Computed values

Calculations on Cu substituting for Ti at the Σ13 (510)[001] symmetric tilt grain boundary in rock-salt TiN (most stable site, one solute atom per 0.91 nm²) with r²SCAN yield a shortest Cu-N distance from the solute of 1.95 Å, a Bader charge of the Cu solute of 0.55 e and a Voronoi volume of the Cu solute of 16.0 Å³.